compound; case; theory; remark; result
monoclinic (P21/c) HfO2 with Y on 12.5% of the cation sites, Ti on 6.25% of the cation sites and compensating vacancies on 3.12% of the O sites; stress-free, one quasi-random Hf26Y4Ti2O62 cell; r2SCAN+rVV10; -; "effective coordination of Y atoms 6.4; average length of bonds to Y 2.247 Å; effective coordination of Hf atoms 6.6; average length of bonds to Hf 2.123 Å; effective coordination of Ti atoms 5.3; average length of bonds to Ti 1.957 Å"
antipolar orthorhombic (Pbca) Hf0.5Zr0.5O2 with Y on 6.25% of the cation sites and compensating vacancies on 1.56% of the O sites; clamped to the polar phase's (001) plane at +3% biaxial strain, in its own lowest orientation, one quasi-random Hf15Zr15Y2O63 cell; r2SCAN+rVV10; -; "effective coordination of Y atoms 6.4; average length of bonds to Y 2.280 Å; effective coordination of Hf atoms 6.7; average length of bonds to Hf 2.152 Å; effective coordination of Zr atoms 6.6; average length of bonds to Zr 2.164 Å"
Y-doped tetragonal (P42/nmc) ZrO2 with Y on 6.25% of cation sites and compensating vacancies on 1.56% of O sites; on a (001) polar-phase template at 0% epitaxial strain, in its own energetically favored orientation, one Zr30Y2O63 quasirandom configuration; r2SCAN+rVV10; -; "effective coordination of Y atoms 7.5; average length of bonds to Y 2.317 Å; effective coordination of Zr atoms 6.4; average length of bonds to Zr 2.150 Å; effective coordination of O atoms 3.3; average length of bonds to O 2.158 Å"
HfO2 with the monoclinic P21/c structure and dual cation substitution by Y (12.5%) and Ta (12.5%); fully relaxed Hf24Y4Ta4O64 supercell, one special quasi-random structure; r2SCAN+rVV10; -; "effective coordination of Y atoms 6.7; average length of bonds to Y 2.242 Å; effective coordination of Hf atoms 6.7; average length of bonds to Hf 2.128 Å; effective coordination of Ta atoms 6.5; average length of bonds to Ta 2.042 Å"
HfO2 with the monoclinic P21/c structure and dual cation substitution by Y (6.25%) and Ta (6.25%); on a (001) polar-phase template at +2% epitaxial strain, in its own energetically favored orientation, one Hf28Y2Ta2O64 quasirandom configuration; r2SCAN+rVV10; -; "effective coordination of Y atoms 6.7; average length of bonds to Y 2.244 Å; effective coordination of Hf atoms 6.7; average length of bonds to Hf 2.124 Å; effective coordination of Ta atoms 6.5; average length of bonds to Ta 2.040 Å"
polar Pca2₁ phase of HfO2 with 6.25 cat.% Y and compensating vacancies on 1.56% of O sites; (111) film, +2% biaxial strain, one Hf30Y2O63 SQS; r2SCAN+rVV10; -; "effective coordination of Y atoms 6.3; average length of bonds to Y 2.271 Å; effective coordination of Hf atoms 6.6; average length of bonds to Hf 2.138 Å; effective coordination of O atoms 3.3; average length of bonds to O 2.143 Å"
(Y, P) co-doped anatase TiO2 (1 Y_Ti + 1 P_Ti in 8 f.u.); most stable of the configurations tested, unstressed, monoclinic Cm; r2SCAN+rVV10; "not checked against measurements; the anatase cell is partly reconstructed"; "Y-site ECoN 6.7; maximum displacement d_max of Y from its ideal site 0.83 Å; mean P–X distance (X = bonded atom) 1.616 Å; shortest P bond length 1.550 Å; P-site ECoN 4.6; maximum displacement d_max of P from its ideal site 0.86 Å"
polar orthorhombic (Pca21) ZrO2 with Y on 6.25% of the cation sites and Ta on 6.25% of the cation sites; (001) film at -2% biaxial strain, one quasi-random Zr28Y2Ta2O64 cell; r2SCAN+rVV10; -; "effective coordination of Y atoms 6.8; average length of bonds to Y 2.242 Å; effective coordination of Zr atoms 6.8; average length of bonds to Zr 2.131 Å; effective coordination of Ta atoms 6.7; average length of bonds to Ta 2.036 Å"
monoclinic (P21/c) ZrO2 with Y on 3.12% of the cation sites and Ta on 3.12% of the cation sites; stress-free, one quasi-random Zr30YTaO64 cell; r2SCAN+rVV10; -; "effective coordination of Y atoms 6.8; average length of bonds to Y 2.254 Å; effective coordination of Zr atoms 6.7; average length of bonds to Zr 2.142 Å; effective coordination of Ta atoms 6.6; average length of bonds to Ta 2.046 Å"
ZrO2 with the monoclinic P21/c structure and dual cation substitution by Y (6.25%) and Nb (6.25%); fully relaxed Zr28Y2Nb2O64 supercell, one special quasi-random structure; r2SCAN+rVV10; -; "effective coordination of Y atoms 6.8; average length of bonds to Y 2.253 Å; effective coordination of Zr atoms 6.7; average length of bonds to Zr 2.142 Å; effective coordination of Nb atoms 6.4; average length of bonds to Nb 2.045 Å"
polar orthorhombic (Pca21) Hf0.5Zr0.5O2 with Y on 12.5% of the cation sites and compensating vacancies on 3.12% of the O sites; (111) film at +2% biaxial strain, one quasi-random Hf14Zr14Y4O62 cell; r2SCAN+rVV10; the polar phase is strongly distorted; "effective coordination of Y atoms 6.6; average length of bonds to Y 2.296 Å; effective coordination of Hf atoms 6.5; average length of bonds to Hf 2.133 Å; effective coordination of Zr atoms 6.4; average length of bonds to Zr 2.147 Å"
tetragonal HfO2 in P42/nmc with Y at 6.25% and Si at 3.12% of the cation sites and O vacancies at 1.56% of the O sites for charge neutrality; fully relaxed Hf29Y2SiO63 supercell, one special quasi-random structure; r2SCAN+rVV10; -; "effective coordination of Y atoms 7.9; average length of bonds to Y 2.322 Å; effective coordination of Hf atoms 6.6; average length of bonds to Hf 2.134 Å; effective coordination of Si atoms 4.0; average length of bonds to Si 1.669 Å"